Relaxed structures from a DFT study of the ligand transfer F* + TiCl4 → Cl* + TiFCl3, which hands Cl to a top Ga atom (originally bonded to 3 F and 2 O; already with 1 Cl in place of as many F) on fluorinated β-Ga2O3(010), with 11.6 F per nm²

They can include metastable forms and reference structures, such as a clean host or a free molecule. Learned potentials proposed many of the starting structures, and made any amorphous part.

A slab (Cl5F31Ga48O56Ti), relaxed in r2SCAN+rVV10 with the first 48 atoms held:
141
Lattice="11.595 0 0 -2.9132 11.8541 0 0 0 27.5" pbc="T T F"
F 0.421 1.846 6.002
F 6.207 1.847 6.006
F 2.45 10.017 6.001
F 8.243 10.016 6
F 1.438 5.93 6.186
F 7.235 5.929 6.186
F 4.337 5.929 6.371
F 10.134 5.93 6.371
Ga 0.072 5.023 7.224
Ga 5.868 5.022 7.224
Ga 2.802 6.839 7.224
Ga 8.6 6.838 7.224
F 1.545 0.019 7.572
F 7.342 0.02 7.572
Ga 1.18 1.976 7.566
Ga 6.975 1.976 7.567
O 1.456 3.825 7.609
F 4.438 3.794 7.647
O 7.253 3.825 7.608
F 10.237 3.793 7.646
O 1.418 8.035 7.608
O 7.216 8.034 7.609
F -1.565 8.067 7.646
F 4.232 8.066 7.645
Ga 1.692 9.885 7.566
Ga 7.489 9.884 7.566
F 1.327 11.842 7.574
F 7.126 11.844 7.573
O 0.003 5.939 8.832
O 2.871 5.923 8.832
O 5.801 5.938 8.832
O 8.669 5.922 8.832
O 2.711 2.022 8.922
O 8.508 2.022 8.923
Ga 2.882 4.02 8.894
Ga 8.68 4.019 8.893
Ga -0.009 7.841 8.893
Ga 5.79 7.84 8.894
O 0.161 9.838 8.921
O 5.959 9.839 8.92
Ga 4.268 1.071 9.055
Ga 10.066 1.071 9.054
O 0.104 1.823 9.086
O 5.9 1.823 9.087
O 2.77 10.037 9.085
O 8.567 10.038 9.085
Ga -1.396 10.79 9.053
Ga 4.402 10.79 9.053
Ga -0.036 4.849 10.322
Ga 5.76 4.846 10.321
Ga 2.911 7.012 10.322
Ga 8.704 7.017 10.31
O 4.152 3.97 10.382
O 9.958 3.962 10.372
O -1.287 7.9 10.362
O 4.516 7.891 10.374
O 1.534 3.846 10.474
O 7.333 3.843 10.469
O 1.337 8.019 10.465
O 7.133 8.015 10.468
O 4.261 0.068 10.594
O 10.057 0.058 10.582
Ga 1.345 1.849 10.562
Ga 7.137 1.852 10.562
Ga 1.531 10.014 10.562
Ga 7.332 10.004 10.563
O -1.393 11.79 10.601
O 4.405 11.795 10.593
O 8.611 5.981 11.839
Ga 2.973 4.079 11.901
Ga 8.782 4.07 11.885
O 0.054 5.882 11.861
O 5.864 5.865 11.863
O 2.805 5.995 11.862
Ga -0.106 7.797 11.864
Ga 5.688 7.784 11.896
O 2.785 2.083 11.99
O 8.587 2.081 11.986
O 0.083 9.787 11.997
O 5.879 9.781 11.989
Ga 4.358 1.082 12.144
Ga 10.155 1.072 12.125
O 0.174 1.936 12.081
O 5.971 1.948 12.083
O 2.697 9.914 12.077
O 8.501 9.902 12.08
Ga 4.307 10.781 12.144
Ga -1.493 10.791 12.17
O -1.37 7.771 13.329
O 4.204 4.137 13.392
O 10.024 4.112 13.361
Ga 0.053 4.876 13.396
Ga 5.851 4.854 13.394
Ga 2.831 7.015 13.393
Ga 8.598 7.003 13.357
O 4.463 7.748 13.367
O 1.6 3.927 13.527
O 7.408 3.905 13.526
O 1.258 7.947 13.501
O 7.046 7.94 13.502
Ga 1.427 1.891 13.567
Ga 7.246 1.898 13.564
Ga 7.226 9.942 13.556
Ga 1.431 9.964 13.568
O 7.198 11.847 13.614
O 4.319 0.011 13.653
O -1.456 11.83 13.698
O 4.357 11.849 13.656
O 2.844 2.143 14.816
F 5.685 2.129 14.776
F -0.123 2.191 14.782
F 8.602 5.905 14.818
Ga -0.267 7.914 14.799
F 8.747 9.703 14.809
F 2.986 9.751 14.759
O 8.664 2.11 14.856
Ga 3.115 3.985 14.907
Ga 8.936 3.951 14.871
F 2.713 5.93 14.868
F 5.879 5.933 14.886
F 0.042 5.997 14.893
Ga 5.534 7.879 14.917
O 0.033 9.722 14.896
O 5.839 9.716 14.879
Ga 10.07 0.929 15.217
Ga 4.196 0.959 15.248
Ga 4.489 10.915 15.261
Ga -1.402 10.912 15.357
F 11.532 0.077 16.077
F 2.847 0.08 16.276
F -1.314 7.693 16.313
F 4.422 7.778 16.277
F 5.89 11.837 16.277
F 9.647 4.156 16.455
Cl 5.82 0.004 16.691
Cl 3.937 4.091 16.883
Cl 7.376 7.449 17.034
F -1.561 10.029 17.097
Ti 9.147 8.535 17.817
Cl 8.044 9.858 19.166
Cl -1.377 7.324 19.256

A slab (Cl5F31Ga48O56Ti), relaxed in r2SCAN+rVV10 with the first 48 atoms held:
141
Lattice="11.595 0 0 -2.9132 11.8541 0 0 0 27.5" pbc="T T F"
F 0.421 1.846 6.002
F 6.207 1.847 6.006
F 2.45 10.017 6.001
F 8.243 10.016 6
F 1.438 5.93 6.186
F 7.235 5.929 6.186
F 4.337 5.929 6.371
F 10.134 5.93 6.371
Ga 0.072 5.023 7.224
Ga 5.868 5.022 7.224
Ga 2.802 6.839 7.224
Ga 8.6 6.838 7.224
F 1.545 0.019 7.572
F 7.342 0.02 7.572
Ga 1.18 1.976 7.566
Ga 6.975 1.976 7.567
O 1.456 3.825 7.609
F 4.438 3.794 7.647
O 7.253 3.825 7.608
F 10.237 3.793 7.646
O 1.418 8.035 7.608
O 7.216 8.034 7.609
F -1.565 8.067 7.646
F 4.232 8.066 7.645
Ga 1.692 9.885 7.566
Ga 7.489 9.884 7.566
F 1.327 11.842 7.574
F 7.126 11.844 7.573
O 0.003 5.939 8.832
O 2.871 5.923 8.832
O 5.801 5.938 8.832
O 8.669 5.922 8.832
O 2.711 2.022 8.922
O 8.508 2.022 8.923
Ga 2.882 4.02 8.894
Ga 8.68 4.019 8.893
Ga -0.009 7.841 8.893
Ga 5.79 7.84 8.894
O 0.161 9.838 8.921
O 5.959 9.839 8.92
Ga 4.268 1.071 9.055
Ga 10.066 1.071 9.054
O 0.104 1.823 9.086
O 5.9 1.823 9.087
O 2.77 10.037 9.085
O 8.567 10.038 9.085
Ga -1.396 10.79 9.053
Ga 4.402 10.79 9.053
Ga -0.035 4.846 10.316
Ga 5.758 4.845 10.317
Ga 2.908 7.018 10.317
Ga 8.709 7.011 10.322
O 4.156 3.963 10.373
O 9.953 3.968 10.374
O -1.284 7.898 10.373
O 4.516 7.893 10.374
O 1.536 3.843 10.467
O 7.331 3.845 10.471
O 1.336 8.022 10.473
O 7.135 8.012 10.464
O 4.262 0.067 10.597
O 10.06 0.056 10.579
Ga 1.349 1.845 10.558
Ga 7.136 1.85 10.564
Ga 1.533 10.012 10.569
Ga 7.334 10.002 10.557
O -1.394 11.787 10.603
O 4.407 11.794 10.593
Ga 2.977 4.071 11.886
Ga 8.772 4.08 11.886
O 0.066 5.878 11.85
O 5.867 5.867 11.855
O 2.812 5.99 11.852
O 8.619 5.997 11.867
Ga -0.113 7.796 11.888
Ga 5.701 7.779 11.885
O 2.788 2.071 11.981
O 8.585 2.082 11.979
O 0.087 9.788 12.01
O 5.881 9.775 11.982
Ga 10.156 1.082 12.113
O 0.176 1.946 12.076
O 5.971 1.938 12.093
O 2.692 9.928 12.09
O 8.507 9.889 12.071
Ga 4.308 10.782 12.147
Ga 4.359 1.071 12.156
Ga -1.49 10.787 12.173
O 4.22 4.125 13.36
O 10.011 4.106 13.359
Ga 0.048 4.85 13.368
Ga 5.859 4.857 13.387
Ga 2.835 7.003 13.378
Ga 8.647 7.016 13.402
O -1.301 7.731 13.393
O 4.464 7.746 13.362
O 1.61 3.923 13.499
O 7.406 3.897 13.519
O 7.064 7.928 13.509
O 1.285 7.959 13.514
Ga 7.222 9.949 13.535
O 10.117 0.002 13.597
Ga 1.436 1.885 13.556
Ga 7.255 1.897 13.562
Ga 1.423 9.972 13.592
O 4.329 0.019 13.689
O -1.465 11.83 13.701
O 4.366 11.85 13.657
O 2.857 2.142 14.791
F 5.691 2.145 14.819
F -0.107 2.185 14.787
F 2.988 9.738 14.771
O 5.842 9.714 14.846
F 8.722 9.694 14.774
O 8.661 2.116 14.859
Ga 3.115 3.983 14.858
Ga 8.932 3.96 14.876
F 0.058 5.906 14.878
F 2.771 5.932 14.87
F 5.873 5.921 14.884
F 8.531 5.897 14.855
Ga -0.136 7.866 14.885
Ga 5.55 7.874 14.873
O -0.024 9.742 14.896
Ga 10.073 0.939 15.2
Ga 4.233 0.991 15.273
Ga -1.481 10.876 15.348
Ga 4.521 10.917 15.265
F 11.506 0.041 16.07
F -1.511 7.641 16.171
F 5.959 11.825 16.27
F 3.836 4.079 16.448
F 9.678 4.147 16.448
F 4.788 7.761 16.443
Cl 3.073 11.845 16.715
Cl 2.807 0.188 16.88
Cl 1.117 7.738 17.007
F -1.819 9.835 17.223
Ti -0.931 8.393 17.921
Cl 9.465 6.953 18.994
Cl 0.047 9.465 19.556

A slab (Cl2F30Ga48O56), relaxed in r2SCAN+rVV10 with the first 48 atoms held:
136
Lattice="11.595 0 0 -2.9132 11.8541 0 0 0 27.5" pbc="T T F"
F 0.421 1.846 6.002
F 6.207 1.847 6.006
F 2.45 10.017 6.001
F 8.243 10.016 6
F 1.438 5.93 6.186
F 7.235 5.929 6.186
F 4.337 5.929 6.371
F 10.134 5.93 6.371
Ga 0.072 5.023 7.224
Ga 5.868 5.022 7.224
Ga 2.802 6.839 7.224
Ga 8.6 6.838 7.224
F 1.545 0.019 7.572
F 7.342 0.02 7.572
Ga 1.18 1.976 7.566
Ga 6.975 1.976 7.567
O 1.456 3.825 7.609
F 4.438 3.794 7.647
O 7.253 3.825 7.608
F 10.237 3.793 7.646
O 1.418 8.035 7.608
O 7.216 8.034 7.609
F -1.565 8.067 7.646
F 4.232 8.066 7.645
Ga 1.692 9.885 7.566
Ga 7.489 9.884 7.566
F 1.327 11.842 7.574
F 7.126 11.844 7.573
O 0.003 5.939 8.832
O 2.871 5.923 8.832
O 5.801 5.938 8.832
O 8.669 5.922 8.832
O 2.711 2.022 8.922
O 8.508 2.022 8.923
Ga 2.882 4.02 8.894
Ga 8.68 4.019 8.893
Ga -0.009 7.841 8.893
Ga 5.79 7.84 8.894
O 0.161 9.838 8.921
O 5.959 9.839 8.92
Ga 4.268 1.071 9.055
Ga 10.066 1.071 9.054
O 0.104 1.823 9.086
O 5.9 1.823 9.087
O 2.77 10.037 9.085
O 8.567 10.038 9.085
Ga -1.396 10.79 9.053
Ga 4.402 10.79 9.053
Ga 5.763 4.847 10.322
Ga -0.035 4.852 10.324
Ga 2.908 7.013 10.321
Ga 8.707 7.01 10.323
O 4.156 3.972 10.381
O 9.956 3.969 10.373
O -1.285 7.893 10.373
O 4.515 7.89 10.374
O 7.334 3.844 10.471
O 1.539 3.852 10.471
O 1.337 8.017 10.47
O 7.132 8.009 10.468
O 4.263 0.067 10.596
O 10.062 0.057 10.584
Ga 1.345 1.861 10.556
Ga 7.138 1.852 10.564
Ga 1.532 10.008 10.563
Ga 7.328 10.001 10.558
O -1.392 11.803 10.584
O 4.408 11.793 10.594
Ga 2.984 4.082 11.902
Ga 8.784 4.07 11.89
O 0.063 5.879 11.862
O 5.859 5.863 11.867
O 2.809 5.995 11.864
O 8.606 5.983 11.861
Ga -0.113 7.792 11.891
Ga 5.69 7.778 11.89
O 2.79 2.089 11.982
O 8.587 2.079 11.984
O 0.084 9.782 11.983
O 5.883 9.774 11.988
Ga 4.36 1.08 12.148
Ga 10.159 1.079 12.124
O 5.972 1.947 12.085
O 0.165 1.969 12.069
O 2.698 9.913 12.083
O 8.505 9.891 12.07
Ga -1.489 10.779 12.122
Ga 4.31 10.778 12.144
O 4.21 4.124 13.397
O 10.021 4.115 13.367
Ga 5.855 4.848 13.399
Ga 0.054 4.875 13.4
Ga 2.814 7.017 13.39
Ga 8.618 6.987 13.398
O -1.351 7.75 13.366
O 4.453 7.75 13.366
Ga 1.434 1.919 13.541
O 1.611 3.925 13.528
O 7.413 3.902 13.532
O 7.06 7.937 13.518
O 1.256 7.962 13.53
Ga 7.237 9.939 13.549
O 1.451 0.012 13.609
Ga 7.245 1.899 13.568
Ga 1.429 9.96 13.57
O 7.217 11.845 13.612
O 4.32 0.008 13.658
O 4.36 11.848 13.655
O 2.839 2.125 14.821
F 5.681 2.116 14.779
O 8.673 2.099 14.847
F -0.106 2.156 14.801
F 3.002 9.737 14.779
F 8.78 9.705 14.799
Ga 8.942 3.948 14.883
Ga 3.119 3.976 14.914
F 2.772 5.943 14.874
F 5.899 5.935 14.881
F 8.581 5.91 14.881
F 0.087 5.955 14.882
Ga -0.274 7.915 14.884
Ga 5.539 7.882 14.878
O 5.842 9.724 14.858
O 0.002 9.763 14.851
Ga 10.082 0.919 15.218
Ga -1.408 10.944 15.217
Ga 4.181 0.94 15.262
Ga 4.495 10.919 15.258
F 11.59 0.005 16.067
F 2.761 0.036 16.28
F 5.908 11.834 16.28
F -1.037 7.778 16.447
F 4.763 7.757 16.438
F 9.694 4.086 16.451
Cl 5.796 0.003 16.693
Cl 3.898 4.072 16.902
